DFT results

homogeneous gas reaction in which RhCl₃ oxidatively adds NH₃ to afford RhH(NH₂)Cl₃ | ωB97X-D3(BJ) (remark: a ground state's spin is unsure; a species has a lower, rearranged form) | reaction entropy at 298 K and 1 bar -139.5 J/(mol K) | zero-point contribution to the reaction enthalpy -1.7 kJ/mol
Ru(cymene) adsorbed on Ru(0001), cymene: p-cymene | optB88-vdW//rev-vdW-DF2 (remark: the same calculation in rev-vdW-DF2 missed its lab check) | formation energy (against Ru(s), CH4(g) and H2(g)) 7.35 eV
single Cu adatom on W(110)-(2×1)-O with 0.5 ML of O in threefold hollow sites | RPBE (remark: the same calculation in r2SCAN+rVV10 missed its lab check on metal adatoms) | adsorption energy from the free atom (negative if bound) -2.325 eV
one Zn adatom on pristine θ-TaN(0001) with Ta termination | transition-state theory on rev-vdW-DF2 (remark: the same calculation in r2SCAN+rVV10 missed its lab check on barriers) | rate per path of hopping in the easiest direction (25 °C) 3.8e+08 s⁻¹ | rate per path of hopping in the easiest direction (100 °C) 2.2e+09 s⁻¹ | rate per path of hopping in the easiest direction (250 °C) 1.7e+10 s⁻¹ | rate per path of hopping in the easiest direction (400 °C) 5.2e+10 s⁻¹